First-principles data

AB-type thermal ALD of Rh on Rh(111) (A = Rh(EtCp)(COD), B = H2O2), doses: 10 Pa for 2 s then 100 Pa for 10 s, with 5 s purges, cod: 1,5-cyclooctadiene
functional: a mean-field microkinetic model on rev-vdW-DF2 (worse than guessing on published processes)
remark: this model missed its lab check; the model has no sink for the precursor's carbon, so any that stays limits growth; no growth of Rh, with solid C favoured; that may be false, as this functional puts deposition too far uphill
net Rh GPC at 100 °C: 0.00 atoms/nm²

thermal ALD of RhSi on silicon-terminated RhSi(011) (MnP structure type, b < a < c) with Rh(CH2CHCH2)(CO)2 as the precursor followed by SiH2Cl2 as the co-reactant, doses: 10 Pa for 2 s then 100 Pa for 10 s, with 5 s purges
functional: a mean-field microkinetic model on r2SCAN+rVV10//rev-vdW-DF2 (worse than guessing on published processes)
remark: this model missed its lab check; growth from the precursor alone may be false; the model has no sink for the precursor's carbon, so any that stays limits growth; some by-products' volatility is assumed; unlimited, CVD-like growth from an endless supply of gas, off the film's composition, with solid C favoured
net Rh GPC at 400 °C: 12 atoms/nm²
net Si GPC at 400 °C: 6.1 atoms/nm²